Computed values

## Sr3RhIn3Sn2 (P-62m)
TM results
remark: doubtful: it includes the strain energy of another functional's geometry
formation energy: -0.54 eV per atom

## Mo2Si3C5 (Imm2)
DFT-HSE06 results
remark: doubtful: it includes the strain energy of another functional's geometry
formation energy: 0.36 eV per atom

## tetragonal Sn₆Rh₄Ba (I4̄2m)
optB88-vdW results
remark: doubtful: it includes the strain energy of another functional's geometry
formation energy: -0.38 eV per atom

## Ti4Ag3Au3 (Cmmm)
DFT-r2SCAN results
formation energy: -0.22 eV per atom

## orthorhombic IrCo₅Ti₆ (Immm)
DFT-PBEsol results
formation energy: -0.49 eV per atom

## cubic GaAl₃Cu₄Ir₄Zr₄ (P4̄3m)
MACE-MPA-0 (machine-learned potential) results
formation energy: -0.59 eV per atom

## rhombohedral In₃Se₄ (R3̄m)
HSE06+D3(BJ) results
remark: doubtful: it includes the strain energy of another functional's geometry
formation energy: -0.61 eV per atom

## CsUO3Br (P21/m)
DFT-PBEsol results
formation energy: -2.70 eV per atom

## Sc3RuGa2Al3 (P-62m)
SG4 results
formation energy: -0.67 eV per atom

## orthorhombic Ba₈Te₂SeSI₄ (Immm)
DFT-PBEsol results
formation energy: -1.74 eV per atom

## spinel zinc aluminum selenide
DFT-HSE06 results
formation energy: -0.97 eV per atom

## tetragonal Ga₆AuAgTi₈ (I4/mmm)
optB88-vdW results
remark: doubtful: it includes the strain energy of another functional's geometry
formation energy: -0.39 eV per atom

## monoclinic Zn₂MgHgTe₄ (Pm)
DFT-HSE06 results
formation energy: -0.62 eV per atom

## Y3ZnN (Cmcm)
DFT (LDA) results
remark: doubtful: it includes the strain energy of another functional's geometry
formation energy: -1.01 eV per atom

## ScRu2Bi (Fm-3m)
DFT-HSE06 results
remark: doubtful: it includes the strain energy of another functional's geometry
formation energy: -0.54 eV per atom

## Nb4MnRuIr6 (C2/m)
DFT-r2SCAN results
formation energy: -0.57 eV per atom